Formula  Case  Method  Remark  Result
a-In-Zn-O (cation ratio In:Zn = 2:1)  In atom (bonded to 4 O; to 5 O without the defect; 2.03 Å from the defect) at an O vacancy (charge +2; the missing O was bonded to 3 In; nearest metals In at 2.0 Å, In at 2.5 Å, In at 3.4 Å, In at 3.5 Å and In at 3.7 Å)  DFT-r2SCAN  such values missed their lab check, which had only other elements; a learned potential made the glass  C_Q(¹¹⁵In) 350 MHz; asymmetry parameter η of the electric field gradient tensor 0.57
a-In-Ga-O (cation ratio In:Ga = 2:1)  Ga atom (neighbours O at 1.85, 1.89 and 1.94 Å; H at 1.58 Å; nearest metal In at 3.22 Å; 1.58 Å from the defect) at an O vacancy holding one H (charge +1; as H on metal; the missing O was bonded to 1 In and 2 Ga; nearest metals Ga at 1.9 Å, Ga at 2.5 Å, In at 2.6 Å, In at 2.9 Å and Ga at 3.6 Å)  HSE06 on r2SCAN geometries  such values missed their lab check; a learned potential made the glass  ⁷¹Ga C_Q -25.2 MHz; asymmetry parameter η of the electric field gradient tensor 0.84
the aqueous equilibrium [Fe(H2O)6]³⁺ + C9H6NO⁻ ⇌ [Fe(C9H6NO)(H2O)4]²⁺ + 2 H2O  ligand, in any protonation state: 8-hydroxyquinolinate  PBE0-D3(BJ)/SMD//B3LYP-D4 with 12 explicit outer waters  the same calculation in ωB97M-V/SMD missed its lab check; the method's mean absolute error on like measurements is 3.3 log units; a ligand is largely a radical, so the oxidation state is only formal  log K for binding at 25 °C 14.1
bixbyite Y2O3  O self-interstitial adjacent to Hf substituting for Y, charge -2, C1 symmetry, local vibrational mode: the 2nd highest of 3  PBEsol at r2SCAN's lattice  its lab check passed, but had no case like this; may lie within the host's longitudinal optical band  mode frequency (harmonic) 616 cm^-1